Computed values

| compound | symmetry | system | method | remark | result |
|---|---|---|---|---|---|
| TaN (tantalum(III) nitride) | P-6m2 | freestanding 2.16 nm thick membrane with (0001) surface orientation, made, 15-atomic-layer slab, Ta termination on both surfaces, 300 K, current ∥ [11-20] | PBEsol + non-self-consistent spin-orbit coupling on rescaled r2SCAN geometries | not checked against measurements; functionals differ widely on its moments | ballistic conductance per unit width at E − EF = -0.2 eV 10.6 G₀/nm; ballistic conductance per unit width at E − EF = -0.1 eV 9.64 G₀/nm; ballistic conductance per unit width at E − EF = +0.1 eV 6.88 G₀/nm; ballistic conductance per unit width at E − EF = +0.2 eV 5.70 G₀/nm |
| SiGe (space group F-43m) doped with 2.2×10²⁰ cm⁻³ Bi occupying 0.926% of the Si sublattice | - | chemically ordered alloy, periodic neutral impurities, r2SCAN lattice of the undoped host, spin-orbit coupling neglected | LAK on r2SCAN geometries | not checked against measurements | Ec(L) − E_CBM in the undoped host 0.451 eV; change in L-valley energy upon doping, measured from the conduction band edge 0.016 eV |
| β-trisilicon tetranitride | P63/m | substitutional Ge on the N site (Ge_N), 3-fold Si-coordinated N site, mean distance 1.73 Å, total magnetic moment 1 μB for q = 0 and 0 μB for q = -1, metastable configuration for q = -1 | HSE06 | one charge is never the lowest (negative U); such values missed their lab check | relaxation energy in charge state 0, from the equilibrium geometry of charge state -1 0.72 eV; S (q = 0, from the q = -1 geometry) 9.1; ħω_eff, charge state q = 0, along the 0/-1 configuration coordinate 69 meV; relaxation energy in charge state -1, from the equilibrium geometry of charge state 0 0.73 eV; S (q = -1, from the q = 0 geometry) 9.1; ħω_eff, charge state q = -1, along the 0/-1 configuration coordinate 70 meV |
| gaseous Al(SH)2⁻ | - | anion of: bis(sulfanyl)aluminium | ωB97M-V//ωB97X-D3(BJ) | - | multiplicity of the electronic ground state 1 |
| RuAl | Pm-3m | free-standing 1.2 nm diameter [110] nanowire, 36 atoms per repeat, as Al18Ru18 | r2SCAN | magnetic here, unlike the bulk, perhaps spuriously | mean relative bond-length change Δd/d0 on relaxing the ideal bulk-truncated structure -1.4 %; greatest width of the nanowire between atomic centres 10.9 Å |
| gaseous Pt(acac)2 | - | name: bis(acetylacetonato)platinum | binary-encounter-Bethe (BEB) theory on Hartree-Fock orbitals with an ωB97M-V threshold | not checked against measurements; Hartree-Fock's electronic state may differ from DFT's | maximum total electron-impact ionization cross section 33.3 Å²; electron kinetic energy at the ionisation cross-section peak (E_peak) 83 eV |
| a-In-Zn-O (cation ratio In:Zn = 1:3) | - | Zn atom (bonded to 3 O and 1 H; to 4 O without the defect; 1.76 Å from the defect) at interstitial H (charge -1; as H on metal; nearest metals Zn at 1.6 Å, Zn at 1.8 Å, In at 2.2 Å, Zn at 2.6 Å and Zn at 3.4 Å) | r2SCAN | not checked against measurements; a learned potential made the glass; usually not the lowest form at this charge; includes a lasting rearrangement of the glass; without the cell's charged background, about 0.2 eV higher per unit of positive charge; with the core hole its sign may differ | initial-state zinc 1s core-electron binding energy minus its mean value in the film without defects 0.47 eV; defect-induced initial-state shift in the Zn 1s binding energy of the same atom -0.07 eV |
| BuPO3H2 adsorbed on dried amorphous SiO2, with strained, exposed Si and 1.4 free OH per nm² | - | coverage 0.69 per nm², intact | r2SCAN+rVV10 | one small patch, and a learned potential made the glass; the surface is metastable, as it has a lower form; at best metastable, as a reacted form is lower in r2SCAN+rVV10 | closest bonding distance of adsorbate O to surface Si 1.74 Å; minimum H···O distance of the O–H···O hydrogen bonds donated by the adsorbate 1.52 Å; largest change in O-H bond length on adsorption 0.078 Å; largest change in P-O bond length on adsorption 0.067 Å; largest change in P-C bond length on adsorption -0.022 Å |